Computed values

PBEsol predicts that Sn_{Al} (site 2 of 3) in Al4GaAu3La2 (P-4m2, tetragonal) (with 25% tin) has a density of states within about 0.4 eV of the Fermi energy of 0.369 states/eV per atom. r2SCAN gives TiNbRu2 (P4/mmm) a density of states within about 0.4 eV of the Fermi energy of 0.752 states/eV per atom. HSE06 predicts that Ag_{Ni} (next to 4 Ni and 8 Pt) in PtNi (C2/m, monoclinic) (1 of 16 replaced) (remark: doubtful: the cells may be in different spin or electronic states, so their differences needn't come from the stated change) has a density of states within about 0.4 eV of the Fermi energy of 0.353 states/eV per atom, a spin polarisation of the electronic states near the Fermi level of -25.48 %, a net spin magnetic moment per cell of 18.99 μ_B and a largest atomic spin magnetic moment of 1.334 μ_B. HSE06 gives As substituting for Ge (next to 2 Ge, 4 Mo and 5 Ti) in Ti4Mo2Ge5 (C2/c) (1 in 20) a density of states within about 0.4 eV of the Fermi energy of 0.431 states/eV per atom. GAM gives neutral Rh_{Hf} in ZnRh2Hf (Fm-3m, cubic) (cell size N_atoms = 32) a density of states within about 0.4 eV of the Fermi energy of 0.388 states/eV per atom. PBEsol predicts that Cl_{O} (site 2 of 2) in MoV3O6 (R3, rhombohedral) (1 of 24 replaced) (remark: doubtful: it relaxed to a cell whose proportions differ from the given one's by over 8%) has a density of states within about 0.4 eV of the Fermi energy of 0.483 states/eV per atom, a spin polarisation of the electronic states near the Fermi level of 16.80 %, a net spin magnetic moment per cell of 9.267 μ_B and a largest atomic spin magnetic moment of 1.117 μ_B. SCAN+rVV10 gives Co_{Pd} in ZnPd2Y3 (P4/mmm, tetragonal) (1 of 8 replaced) a density of states within about 0.4 eV of the Fermi energy of 0.643 states/eV per atom. HSE06 predicts that a neutral Al-on-Y antisite (next to 2 Al and 5 Ga) in Y4Ga3Al (Pmm2) (32-atom cell) has a density of states within about 0.4 eV of the Fermi energy of 0.546 states/eV per atom. r2SCAN predicts that neutral V_{Co} (next to 5 Co and 6 Si) in Co3Si2 (P-6m2, hexagonal) (cell size N_atoms = 30) (remark: doubtful: the cells may differ in a second way, such as a distortion that only some of them made, so their differences needn't come from the stated change) has a density of states within about 0.4 eV of the Fermi energy of 0.616 states/eV per atom, a spin polarisation of the electronic states near the Fermi level of -29.25 %, a net spin magnetic moment per cell of 15.9 μ_B and a largest atomic spin magnetic moment of 1.927 μ_B. HSE06 gives Sc4O5 (I4/m, tetragonal) a density of states within about 0.4 eV of the Fermi energy of 0.248 states/eV per atom. r2SCAN+SOC predicts that Sb_{Sn} in Sn3Y5 (P63/mcm, hexagonal) (1 of 12 replaced) has a density of states within about 0.4 eV of the Fermi energy of 0.604 states/eV per atom. PBEsol gives N_{C} in SnMn3C (Pm-3m, cubic) (1 of 7 replaced) a density of states within about 0.4 eV of the Fermi energy of 0.804 states/eV per atom, a spin polarisation of the electronic states near the Fermi level of -28.77 %, a net spin magnetic moment per cell of 19.91 μ_B and a largest atomic spin magnetic moment of 0.947 μ_B. SOGGA predicts that neutral V_{Zn} in Zn2Ni9Sb (P4/mmm, tetragonal) (cell size N_atoms = 48) has a density of states within about 0.4 eV of the Fermi energy of 1.142 states/eV per atom, a spin polarisation of the electronic states near the Fermi level of -32.45 %, a net spin magnetic moment per cell of 10.77 μ_B and a largest atomic spin magnetic moment of 0.532 μ_B. LDA predicts that Sn3Y2La3 (P63/mcm, hexagonal) has a density of states within about 0.4 eV of the Fermi energy of 0.958 states/eV per atom. PBEsol gives Zn_{Cu} in Ga4Cu4Ca3 (I-43m, cubic) (1 of 16 replaced) a density of states within about 0.4 eV of the Fermi energy of 0.437 states/eV per atom. PBEsol predicts that the (11-20) surface of HfPo (P63/mmc) (3.7 Å film) has a density of states within about 0.4 eV of the Fermi energy of 1.467 states/eV per atom. r2SCAN+SOC predicts that Bi substituting for Mo in Ti4MoC4N (R-3m) (1 in 4) has a density of states within about 0.4 eV of the Fermi energy of 0.330 states/eV per atom. AM05 gives Sc_{Zr} in WTiZr3Si3 (P-6c2, hexagonal) (1 of 12 replaced) a density of states within about 0.4 eV of the Fermi energy of 0.579 states/eV per atom. r2SCAN predicts that Ag3TeS3 (P21/m, monoclinic) has a density of states within about 0.4 eV of the Fermi energy of 0.221 states/eV per atom. r2SCAN gives neutral V_{Si} in Cu3Si (tricopper silicide) (C2/m, monoclinic) (cell size N_atoms = 32) a density of states within about 0.4 eV of the Fermi energy of 0.278 states/eV per atom. r2SCAN gives PdRuZr2 (P4/mmm, tetragonal) a density of states within about 0.4 eV of the Fermi energy of 0.803 states/eV per atom. r2SCAN predicts that neutral Ge_{C} in InSc4GeC2 (P-6m2, hexagonal) (cell size N_atoms = 32) has a density of states within about 0.4 eV of the Fermi energy of 0.425 states/eV per atom. PBEsol gives neutral Ga_{i} in Ga2Au6Ca (P-31m, trigonal) (cell size N_atoms = 27) a density of states within about 0.4 eV of the Fermi energy of 0.319 states/eV per atom. r2SCAN+rVV10+SOC predicts that Hf_{Ti} (next to 12 Mn and 4 Ti) in GaMn8Ti3 (P3m1, trigonal) (1 of 9 replaced) has a density of states within about 0.4 eV of the Fermi energy of 1.036 states/eV per atom. HISS gives a neutral O interstitial in Ni6ZnAl8 (R-3) (60-atom cell) (remark: doubtful) a density of states within about 0.4 eV of the Fermi energy of 0.242 states/eV per atom. LDA predicts that Pb_{Ga} (12-fold site) in Ga5PdSc3 (P-62m, hexagonal) (with 20% lead) has a density of states within about 0.4 eV of the Fermi energy of 0.444 states/eV per atom. vdW-DF-C09 predicts that As_{Ge} (site 1 of 3) in AlMg3Ba2Ge4 (P-4m2, tetragonal) (with 25% arsenic) has a density of states within about 0.4 eV of the Fermi energy of 0.230 states/eV per atom. PBEsol gives neutral V_{Mn} in Al2AgMn (P4/mmm, tetragonal) (cell size N_atoms = 32) a density of states within about 0.4 eV of the Fermi energy of 0.441 states/eV per atom, a spin polarisation of the electronic states near the Fermi level of -29.95 %, a net spin magnetic moment per cell of 13.39 μ_B and a largest atomic spin magnetic moment of 2.437 μ_B. PBEsol predicts that Hf substituting for Zr (14-fold site) in Zr3AlN (Cmcm) (8.33% Hf) has a density of states within about 0.4 eV of the Fermi energy of 0.609 states/eV per atom. PBEsol predicts that neutral C_{i} in Ag3Co5 (P2/m, monoclinic) (cell size N_atoms = 32) has a density of states within about 0.4 eV of the Fermi energy of 1.086 states/eV per atom, a spin polarisation of the electronic states near the Fermi level of -67.46 %, a net spin magnetic moment per cell of 31.5 μ_B and a largest atomic spin magnetic moment of 1.776 μ_B. WC gives Cd substituting for Mo in Mo3Al2C (P4132) (1 in 12) a density of states within about 0.4 eV of the Fermi energy of 0.604 states/eV per atom. mBEEF gives Fe substituting for Nb in Nb4O5 (P42/nmc) (1 in 16) (remark: doubtful: the cells may be in different spin or electronic states, so their differences needn't come from the stated change) a density of states within about 0.4 eV of the Fermi energy of 0.273 states/eV per atom.